## LaCH in C2/m, no. 12
r2SCAN results
lightness in the CIE L*a*b* color space: 72
colour parameter a*: -8
CIE 1976 b* coordinate: 45
C*_ab: 46

## sodium vanadium bromide (NaV₂Br₆) in C2/m, no. 12
r2SCAN+U+rVV10 results
orbital-resolved DOS at E_F for V 3d (eV⁻¹ per V atom): 1.48
orbital-resolved DOS at E_F for Br 4p (eV⁻¹ per Br atom): 0.10

## zinc manganese oxide (Zn₃Mn₃O₈) in C2/m, no. 12
r2SCAN+U results
electron m* (∥ b): 0.88 m_e
m_e* at 6° from c: 0.89 m_e
effective mass of electrons at an angle of 6° to the normal of the (100) plane: 1.1 m_e

## MgRh₆SiP₃ in P6̄m2, no. 187
r2SCAN results
bare intraband plasma frequency ħω_p: 3.03 eV
total solar absorptance of an opaque surface: 48 %
fraction of daylight transmitted by a 10-nm-thick film: 25 %
mean ε2 over 800–2500 nm (interband only, no Drude term): 31